Simulation summary

PBEsol run on In3GaP4 (Pmm2), +1.5% biaxial strain in the (001) plane finished: longest In–X distance (X = first-shell neighbor) = 2.570 angstrom, perpendicular strain ε_⊥ along the (001) normal = -1.610 %
PBE+D3(BJ) run on InGa5Se4S2 (Cm, #8), +2.4% biaxial strain in the (100) plane finished: longest In–X distance (X = first-shell neighbor) = 2.640 angstrom, perpendicular strain ε_⊥ along the (100) normal = -2.835 %
r2SCAN run on Au2CuInSn4 (P2/m, #10), +0.75% uniaxial strain along [100] finished: longest In–X distance (X = first-shell neighbor) = 3.208 angstrom, average Poisson strain = -0.260 %
PBEsol run on In4As3Sb (Cm, #8), +1.6% uniaxial strain along [100] finished: longest In–X distance (X = first-shell neighbor) = 2.826 angstrom, average Poisson strain = -0.391 %
PBEsol run on Ba5In4S7Te4 (Imm2, #44), +2% biaxial strain in the (001) plane finished: longest In–X distance (X = first-shell neighbor) = 2.810 angstrom, perpendicular strain ε_⊥ along the (001) normal = -1.583 %
PBEsol run on In3GaN4 (Pm, #6), +1.6% uniaxial strain along [010] finished: longest In–X distance (X = first-shell neighbor) = 2.200 angstrom, average Poisson strain = -0.480 %
PBEsol run on InAl5P2As4 (Pmm2, #25), +1.2% biaxial strain in the (010) plane finished: longest In–X distance (X = first-shell neighbor) = 2.605 angstrom, perpendicular strain ε_⊥ along the (010) normal = -0.751 %
PBEsol run on In4Al2P3Sb3 (Cm, #8), +3% biaxial strain in the (001) plane finished: longest In–X distance (X = first-shell neighbor) = 2.833 angstrom, perpendicular strain ε_⊥ along the (001) normal = -1.834 %
PBEsol run on Sc3InAl2N6 (Cm), -1.5% biaxial strain in the (001) plane finished: longest In–X distance (X = first-shell neighbor) = 2.292 angstrom, perpendicular strain ε_⊥ along the (001) normal = 0.638 %
PBEsol run on Au2Ag3In3 (Pmm2, #25), -3% uniaxial strain along [100] finished: longest In–X distance (X = first-shell neighbor) = 3.140 angstrom, average Poisson strain = 1.309 %
PBEsol run on InB2N3 (Cmc2_1, #36), -1.5% biaxial strain in the (100) plane finished: longest In–X distance (X = first-shell neighbor) = 2.282 angstrom, perpendicular strain ε_⊥ along the (100) normal = 0.632 %
PBE run on InAuO (Cmme, #67), -0.75% biaxial strain in the (001) plane finished: longest In–X distance (X = first-shell neighbor) = 2.395 angstrom, perpendicular strain ε_⊥ along the (001) normal = 1.315 %
PBE+D3(BJ) run on indium monosulfide (C2/m, #12), -0.5% biaxial strain in the (001) plane finished: longest In–X distance (X = first-shell neighbor) = 2.769 angstrom, perpendicular strain ε_⊥ along the (001) normal = 1.132 %
r2SCAN run on In4P3As (Cm, #8), +1% biaxial strain in the (001) plane finished: longest In–X distance (X = first-shell neighbor) = 2.641 angstrom, perpendicular strain ε_⊥ along the (001) normal = -0.857 %
PBE run on In2AsSb (C222) finished: longest In–X distance (X = first-shell neighbor) = 3.184 angstrom
PBEsol run on AuIn2Sn2 (Aea2) finished: longest In–X distance (X = first-shell neighbor) = 3.444 angstrom